- isolated slab with 6 metal-atom layers built from bulk P21/c HfO$_2$ in the (111) orientation, clean surfaces, 2 La substituting for Hf and 1 O vacancy per 49 Å² cell, dopants in the central layers: LDA on r2SCAN+rVV10 geometries (remark: not checked against measurements) solution energy E$_{sol}$ of La from hexagonal La$_2$O$_3$, with release of monoclinic HfO$_2$ 0.860 eV per La, magnitude of the dopant-induced change in the vacuum potential step across the slab 0.12 eV